According to rev-vdW-DF2, the reaction RuCp(CO)2* → RuCp(CO)* + CO* on Ru(10-11) has a Ru-C distance in the transition state (breaking bond) of 2.58 Å, a magnitude of the transition state's imaginary frequency (rigid slab) of 178 cm-1, a net Bader charge on the adsorbate in the transition state of -0.89 e and a zero-point correction to the forward barrier of -0.03 eV.